Simulation summary

formula & case & method & remark & Bader charge of W (ground state) [e] & Bader charge of W (with the core hole, counting its charge) [e] \\
\hline
bare W(110) & surface W atom (bonded to 10 W, and to Al of the adsorbate; level with the adsorbate-free surface's top heavy atom) beside intact adsorbed AlCl3, coverage 0.88 per nm² & r²SCAN on r²SCAN+rVV10 geometries & at best metastable, as a reacted form is lower & -0.40 & -1.05 \\